First-principles data

When Al2SbAs (F-43m) is calculated with LAK, the theoretical direct gap Eg,dir is 1.202 eV.
When tetragonal RuFe2Co (P4/mmm, #123) is calculated with MACE-MPA-0 (machine-learned potential) (remark: without LO-TO splitting), the highest phonon wavenumber at q = 0 (without LO–TO splitting) is 234 cm-1.
When orthorhombic perovskite sodium tantalum oxide (Pnma, #62) (4 GPa) is calculated with HSE06@PBE, the theoretical band gap is 4.67 eV. When NaTaO3 (orthorhombic perovskite, Pnma) at ambient pressure is measured, the band gap is 4.0 eV.
When cubic Ge3N4 (germanium(IV) nitride) (I-43d, #220) is calculated with MS2 (remark: doubtful: it includes the strain energy of another functional's geometry), the ΔHf is -0.14 eV atom⁻¹. When Ge3N4 (phase not stated) is measured, the formation enthalpy is -61.9 kJ/mol (298 K).